Compound & Functional & Result \\
\hline
BaS(100) [Fm-3m]/Si(110) [Fd-3m] junction, coincidence cell 2 & r2SCAN+rVV10 with HSE06 band edges & hole barrier from BaS into Si -2.42 eV; electron barrier from Si into BaS -0.467 eV \\
Imma MgB7(001) on P63/mmc MoSe2(0001) & r2SCAN+rVV10 & ideal work of separation 0.495 J/m2; shortest interatomic distance across the interface 2.71 Å; interfacial dipole shift -0.434 eV \\